First-principles data

With r2SCAN, we obtain for H interstitial in 3:1:2 (In:Ga:Zn) amorphous In-Ga-Zn oxide (charge state +1, H forms a hydroxyl on an O with one Zn (2.00 Å) and two In neighbours (2.21, 2.27 Å), nearest other O 2.1 Å from H) (remark: a learned potential made the glass; this method's wavenumbers just missed their lab check) a harmonic ν(O-H) of 3617 1/cm, an O–H bond distance of 0.971 Å and a QB(H) of 0.58 e.

With r2SCAN, we obtain for amorphous gallium zinc oxide (Ga:Zn = 5:1 in atomic ratio) with interstitial hydrogen (hydroxyl O bridging two Ga at 2.08 and 2.18 Å and one Zn at 2.08 Å, 1.68 Å between H and the next-closest O, defect in the -1 state) (remark: a learned potential made the glass; this method's wavenumbers just missed their lab check) a harmonic ν(O-H) of 3085 1/cm, an O–H bond distance of 0.997 Å and a QB(H) of 0.62 e.

Calculations on amorphous indium zinc oxide (In:Zn = 2:1 in atomic ratio) with interstitial hydrogen (in charge state -1, bonded as H–O(Zn)2(In) with O–Zn 1.96, 1.97 Å and O–In 2.46 Å, next O 2.04 Å from H) with r2SCAN (remark: a learned potential made the glass; this method's wavenumbers just missed their lab check) yield a harmonic ν(O-H) of 3557 1/cm, an O–H bond distance of 0.973 Å and a QB(H) of 0.58 e.

With r2SCAN, we obtain for low-density a-InGaZnO4 (5.53 g/cm³) with interstitial H (q = +1, O–H group with O–In = 2.09, 2.14, 2.52 Å and H···O = 1.62 Å to the next O) (remark: a learned potential made the glass; this method's wavenumbers just missed their lab check) a harmonic ν(O-H) of 3088 1/cm, an O–H bond distance of 0.996 Å and a QB(H) of 0.63 e.